DFT results

tetragonal Rb2SrTa2O7 (space group I4/mmm) was studied in r²SCAN, where its mean atomic volume equals 15 Å³ per atom.
V5Al8 (space group Cm) was studied in r²SCAN, where its bare plasma frequency ω_pl equals 1.40 eV, its rms band velocity at the Fermi level equals 1.61 ×10⁵ m/s, its ρ·λ equals 45.2 ×10⁻¹⁶ Ω m², its ω_p,min equals 1.19 eV, its maximum plasma frequency equals 1.58 eV and its figure of merit ρλ along the optimal transport axis equals 36.3 ×10⁻¹⁶ Ω m².
zircon-type PaSiO4 was studied in r²SCAN, where its Si–O nearest-neighbor distance equals 1.64 angstrom and its Pa–O nearest-neighbor distance equals 2.33 angstrom.
Within r²SCAN+rVV10, monoclinic Na2InSbSe4 (space group P2/m) is found to have an average atomic basin volume of sodium from Bader analysis of 9.6 Å3, an average atomic basin volume of indium from Bader analysis of 16.9 Å3, an average atomic basin volume of antimony from Bader analysis of 21.5 Å3 and an average atomic basin volume of selenium from Bader analysis of 34.7 Å3.